amorphous SiO2 bearing 4.1 OH groups per square nanometer, Si atom (in C4H11OSi; bonded to O and 2 C, and to O of the surface) of the adsorbed product of the step O-H* + SiMe3(OEt) → O-SiMe2(OEt)* + CH4, adsorbate coverage of 0.69 per nm² by r²SCAN ΔSCF on r²SCAN+rVV10 geometries (remark: not checked against measurements; one small patch, and a learned potential made the glass; the surface is metastable, as it has a lower form; the product may have lower forms) → core-level Si 2p3/2 binding-energy shift (relative to Si bonded to O and 3 C in gaseous SiMe3(OEt)) 1.03 eV, initial-state part of the Si 2p3/2 shift (relative to Si bonded to O and 3 C in gaseous SiMe3(OEt)) 1.49 eV, final-state (screening) part of the Si 2p3/2 shift (relative to Si bonded to O and 3 C in gaseous SiMe3(OEt)) -0.46 eV